Simulation summary

GGA-PBE predicts that hexagonal Cs$_{3}$NbAl$_{2}$B$_{3}$ (P-62m) (lattice parameters set to Cs$_{3}$NbAl$_{2}$C$_{3}$ values) has a mean distance to the closest neighbouring atom of 2.554 Å and an average nearest-neighbor distance at the 3-coordinate B site of 2.058 Å.
GGA-PBEsol gives tetragonal CoGa$_{3}$ (P4$_{2}$/mnm) (-1.5% [001] uniaxial strain, lateral dimensions fixed) a mean distance to the closest neighbouring atom of 2.333 Å, a shortest bond length from Ga to its first coordination sphere of 2.331 Å and a longest Ga–X distance (X = first-shell neighbor) of 2.831 Å.
r²SCAN predicts that orthorhombic TaTi$_{3}$Si$_{4}$ (Pmmm) (under biaxial strain of +4.5% in the (001) plane, other dimensions fixed) has a mean distance to the closest neighbouring atom of 2.653 Å, a shortest bond length from Ta to its first coordination sphere of 2.672 Å and a longest Ta–X distance (X = first-shell neighbor) of 2.962 Å.
GGA-PBE gives rhombohedral ordered KCl$_{0.5}$Br$_{0.5}$ (R-3m) (+3% [11-20] uniaxial strain, lateral dimensions fixed) a mean distance to the closest neighbouring atom of 3.232 Å, a shortest bond length from Br to its first coordination sphere of 3.316 Å and a longest Br–X distance (X = first-shell neighbor) of 3.356 Å.
r²SCAN gives trigonal Cd$_{3}$SeTe$_{2}$ (P3m1) (+2% [0001] uniaxial strain, lateral dimensions fixed) a mean distance to the closest neighbouring atom of 2.766 Å, a shortest bond length from Te to its first coordination sphere of 2.827 Å and a longest Te–X distance (X = first-shell neighbor) of 2.876 Å.
GGA-PBEsol predicts that a two-dimensional crystal of SrBiSe$_{2}$F has a mean distance to the closest neighbouring atom of 2.629 Å, a height difference Δz between the highest and lowest atoms of 11.72 Å, a unit cell dimension a of 4.098 Å and an average distance from the Se site to the atoms in its nearest-neighbour shell of 2.879 Å.
GGA-PBE gives monoclinic LuGa$_{3}$O$_{6}$ (Cm) (under biaxial strain of +2.4% in the (010) plane, other dimensions fixed) a mean distance to the closest neighbouring atom of 1.932 Å, a shortest bond length from Lu to its first coordination sphere of 2.147 Å and a longest Lu–X distance (X = first-shell neighbor) of 2.286 Å.
GGA-PBEsol predicts that FeNiB2 (Amm2) (+2.25% shear strain between [001] and [010]) has a mean distance to the closest neighbouring atom of 1.951 Å, a shortest bond length from Ni to its first coordination sphere of 2.069 Å and a longest Ni–X distance (X = first-shell neighbor) of 2.142 Å.